Computed values

YNi4Sn6 (I-42m, No. 121) | r2SCAN | mean net atomic charge of Y from Bader analysis 1.62 e | mean net atomic charge of Ni from Bader analysis -0.45 e | mean net atomic charge of Sn from Bader analysis 0.03 e
Fe2Ni9Zn (P4/mmm, No. 123) | r2SCAN | mean net atomic charge of Fe from Bader analysis 0.52 e | mean net atomic charge of Ni from Bader analysis -0.15 e | mean net atomic charge of Zn from Bader analysis 0.31 e
Ba4Cu3Ga (Pmm2, No. 25) | r2SCAN | mean net atomic charge of Ba from Bader analysis 1.01 e | mean net atomic charge of Cu from Bader analysis -0.97 e | mean net atomic charge of Ga from Bader analysis -1.10 e
LaNiRhGaAs (P4/nmm, No. 129) | r2SCAN | mean net atomic charge of La from Bader analysis 1.58 e | mean net atomic charge of Ni from Bader analysis -0.09 e | mean net atomic charge of Rh from Bader analysis -1.04 e | mean net atomic charge of Ga from Bader analysis 0.27 e | mean net atomic charge of As from Bader analysis -0.73 e
K4TlF5 (I4/m) | r2SCAN | mean net atomic charge of K from Bader analysis 0.87 e | mean net atomic charge of Tl from Bader analysis 0.81 e | mean net atomic charge of F from Bader analysis -0.86 e
Ta4GeC2Sb (P-6m2, No. 187) | r2SCAN | mean net atomic charge of Ta from Bader analysis 1.48 e | mean net atomic charge of Ge from Bader analysis -1.03 e | mean net atomic charge of C from Bader analysis -2.01 e | mean net atomic charge of Sb from Bader analysis -0.86 e
BaSr2LaIn4 (R-3m) | r2SCAN | mean net atomic charge of Ba from Bader analysis 1.07 e | mean net atomic charge of Sr from Bader analysis 1.29 e | mean net atomic charge of La from Bader analysis 1.25 e | mean net atomic charge of In from Bader analysis -1.23 e
TiCuZn (P4/nmm, No. 129) | r2SCAN | mean net atomic charge of Cu from Bader analysis -0.70 e | mean net atomic charge of Zn from Bader analysis 0.05 e
Mg3Cu8Ag (P3m1) | r2SCAN | mean net atomic charge of Mg from Bader analysis 1.58 e | mean net atomic charge of Cu from Bader analysis -0.55 e | mean net atomic charge of Ag from Bader analysis -0.37 e
YHfZr2N4 (R3m, No. 160) | r2SCAN | mean net atomic charge of Y from Bader analysis 1.80 e | mean net atomic charge of Hf from Bader analysis 2.16 e | mean net atomic charge of Zr from Bader analysis 1.99 e | mean net atomic charge of N from Bader analysis -1.98 e
Ca2Au2Al3 (C2/m) | r2SCAN | mean net atomic charge of Ca from Bader analysis 1.36 e | mean net atomic charge of Au from Bader analysis -2.70 e | mean net atomic charge of Al from Bader analysis 0.89 e
K2Pb(SO4)2 (potassium lead sulfate) (R-3m, No. 166) | r2SCAN | mean net atomic charge of K from Bader analysis 0.89 e | mean net atomic charge of Pb from Bader analysis 1.58 e | mean net atomic charge of S from Bader analysis 4.06 e | mean net atomic charge of O from Bader analysis -1.43 e
Rb5Ce2Br12 (C2/m, No. 12) | r2SCAN+U | mean net atomic charge of Rb from Bader analysis 0.87 e | mean net atomic charge of Ce from Bader analysis 2.09 e | mean net atomic charge of Br from Bader analysis -0.71 e
BaTiRuP2 (I-4m2, No. 119) | r2SCAN | mean net atomic charge of Ba from Bader analysis 1.33 e | mean net atomic charge of Ti from Bader analysis 1.48 e | mean net atomic charge of Ru from Bader analysis -0.35 e | mean net atomic charge of P from Bader analysis -1.23 e
La2NiRhSn4 (Amm2) | r2SCAN | mean net atomic charge of La from Bader analysis 1.51 e | mean net atomic charge of Ni from Bader analysis -0.65 e | mean net atomic charge of Rh from Bader analysis -1.14 e | mean net atomic charge of Sn from Bader analysis -0.30 e
Hf4Fe2Sn5 (P2/m, No. 10) | r2SCAN | mean net atomic charge of Hf from Bader analysis 1.29 e | mean net atomic charge of Fe from Bader analysis -1.11 e | mean net atomic charge of Sn from Bader analysis -0.59 e